Computed values

At the PBE level, Sc2MnRh5C2 (space group P4/mbm) shows a formation energy of -0.3 eV atom⁻¹.
At the PBE level, ScZn2SbO6 (space group Fm-3m) shows a formation energy of -1.4 eV atom⁻¹.
At the MACE-MPA-0 (machine-learned potential) level, MgHg3Te4 (space group Pm, no. 6) shows a formation energy of -0.4 eV atom⁻¹.
According to LDA, HfZr2O6 (space group Immm) has a formation energy of -3.9 eV atom⁻¹.
According to MACE-MPA-0 (machine-learned potential), CoAuSn8 (space group C222) has a formation energy of -0.1 eV atom⁻¹.
According to PBE+U, Cs3Cr2O2F7 (space group C2/c, no. 15) has a formation energy of -2.7 eV atom⁻¹.
At the PET-OMAD-S (machine-learned potential) level, Ba3GeSe4 (space group P4/mmm, no. 123) shows a formation energy of -1.5 eV atom⁻¹.
At the SevenNet-0 (machine-learned potential) level, Cs2Cd2I3Br3 (space group R-3m, no. 166) shows a formation energy of -1.2 eV atom⁻¹.